Calculated properties

[optB88-vdW//rev-vdW-DF2] Co(CO)4 adsorbed on Al/Co-terminated CoAl(110) precovered with 4.4 H per nm², 0.91 nm² cell (remark: the same calculation in rev-vdW-DF2 missed its lab check on clean surfaces; it may split as it lands): adsorption energy, with more negative values meaning stronger binding = -3.68 eV
[rev-vdW-DF2] HF on the Si-terminated RhSi(011) surface (MnP type, axes b < a < c) with a precoverage of 10.1 F per nm², 1.58 nm² cell (remark: this method missed its lab check on clean surfaces; the surface itself rearranges; the layer rearranges into a lower form than its reference; the layer has a lower arrangement that the search missed; may include a further rebuilding of the surface): adsorption energy, with more negative values meaning stronger binding = -0.40 eV, ΔE_ads relative to the clean surface (positive = weaker adsorption) = -0.10 eV
[optB88-vdW//rev-vdW-DF2] AlH2(pentane-2,4-dionate) adsorbed on Al-terminated Ni2Al3(10-11), acac: acetylacetonate (remark: the same calculation in rev-vdW-DF2 missed its lab check; a bond is so stretched that an adsorbate may be little more than its pieces): adsorption energy, with more negative values meaning stronger binding = -3.11 eV, reaction energy to form it from solid aluminum and gaseous CH4, H2O and H2 = 0.78 eV
[optB88-vdW//rev-vdW-DF2] CH3/Cl-covered δ-Ni2Si(100) (b < a < c, Ni-terminated, 5.7 Cl/nm²), 1.05 nm² cell (remark: the same calculation in rev-vdW-DF2 missed its lab check on clean surfaces): adsorption energy, with more negative values meaning stronger binding = -2.16 eV, ΔE_ads relative to the clean surface (positive = weaker adsorption) = -0.05 eV
[optB88-vdW//rev-vdW-DF2] AlCl adsorbed on Al/Rh-terminated RhAl(110) precovered with 8.9 O per nm², 1.01 nm² cell (remark: the same calculation in rev-vdW-DF2 missed its lab check on clean surfaces; the surface itself rearranges; the layer rearranges into a higher form than its reference, and a lower one may exist; may include a further rebuilding of the surface): adsorption energy, with more negative values meaning stronger binding = -4.43 eV, ΔE_ads relative to the clean surface (positive = weaker adsorption) = -1.46 eV
[ωB97M-V//r2SCAN+rVV10] SiMe3Cl adsorbed on 4H-SiC(000-1), with one H on each top C atom, coverage 1.02 per nm², intact (remark: not checked against measurements): Ead (negative values indicate attraction to the surface) = -0.44 eV
[r2SCAN+rVV10//rev-vdW-DF2] H2O2 adsorbed on Mo(110) precovered with 8.9 Cl per nm², 1.12 nm² cell (remark: the same calculation in rev-vdW-DF2 missed its lab check on clean surfaces; an adsorbed state may be short-lived; only a state on top of the layer, and a chemisorbed one may have been missed): adsorption energy, with more negative values meaning stronger binding = -0.27 eV
[optB88-vdW//rev-vdW-DF2] AlCpI2 adsorbed on Al/Cu-terminated η2-CuAl(001) (axes b < c < a) (remark: the same calculation in rev-vdW-DF2 missed its lab check; an adsorbate's ring lies on the surface, and has nearly left its metal): adsorption energy, with more negative values meaning stronger binding = -2.85 eV, reaction energy to form it from solid aluminum and gaseous CH4, HI and H2 = 0.83 eV
[RPBE//rev-vdW-DF2] atomic Cl adsorbed on Al/Ir-terminated IrAl(110) precovered with 7.8 Cl per nm², 1.02 nm² cell (remark: the same calculation in rev-vdW-DF2 missed its lab check on clean surfaces; the layer rearranges into a higher form than its reference, and a lower one may exist): adsorption energy, with more negative values meaning stronger binding = -1.36 eV, ΔE_ads relative to the clean surface (positive = weaker adsorption) = 1.42 eV
[RPBE] NH2 adsorbed on bare WC(0001), ending in W, coverage 1.14 per nm², intact (remark: the same calculation in r2SCAN+rVV10 missed its lab check; at best metastable, as a reacted form is lower in r2SCAN+rVV10): Ead (negative values indicate attraction to the surface) = -3.23 eV
[r2SCAN+rVV10] N2H4 adsorbed on the clean InP(110) surface, coverage 0.68 per nm², intact (remark: this method missed its lab check): Ead (negative values indicate attraction to the surface) = -1.37 eV
[RPBE//rev-vdW-DF2] atomic Cl adsorbed on Si-terminated tetragonal WSi2(112) precovered with 2.4 O per nm², 1.24 nm² cell (remark: the same calculation in rev-vdW-DF2 missed its lab check on clean surfaces; the surface itself rearranges; the layer has a lower arrangement that the search missed): adsorption energy, with more negative values meaning stronger binding = -3.50 eV, ΔE_ads relative to the clean surface (positive = weaker adsorption) = -0.01 eV
[r2SCAN+rVV10] H2O2/fluorinated rutile-SnO2(110) (F_t 4.7 nm⁻², F_br 4.7 nm⁻²), coverage 0.78 per nm², intact (remark: not checked against measurements; the gap nearly closes, so it's sensitive to the cell and method; depends on the slab's thickness): Ead (negative values indicate attraction to the surface) = -0.66 eV
[HSE06-D3//r2SCAN+rVV10] HCOOH/h-BN (freestanding monolayer), coverage 0.74 per nm², intact (remark: not checked against measurements): Ead (negative values indicate attraction to the surface) = -0.26 eV
[r2SCAN+rVV10] iPrOH adsorbed on bare Ni(111), coverage 1.20 per nm², intact (remark: this method missed its lab check): Ead (negative values indicate attraction to the surface) = -0.90 eV
[r2SCAN+rVV10//rev-vdW-DF2] Ir(MeCp)(chd) adsorbed on Ir(100), chd: 1,3-cyclohexadiene (remark: the same calculation in rev-vdW-DF2 missed its lab check; an adsorbate's ring lies on the surface, and has nearly left its metal): adsorption energy, with more negative values meaning stronger binding = -5.21 eV, formation energy relative to Ir(s), CH4(g) and H2(g) = 9.98 eV